Computed values

Task: estimate the DFT (r2SCAN) result for C4GeSi5Sn2 (Pm) (remark: doubtful: the cell and its end members may not have kept one structure).
Answer: mixing energy relative to Ge3Si5C4 and Sn3Si5C4 in the Pm structure 58.16 meV atom⁻¹